Computed values

V2S5 in P1; r²SCAN; reflectance at 58.4 nm by TDDFT: 18.4 %; reflectance at 30.4 nm by TDDFT: 0.12 %; depth of absorption at 58.4 nm by TDDFT: 11.8 nm; depth of absorption at 30.4 nm by TDDFT: 102.4 nm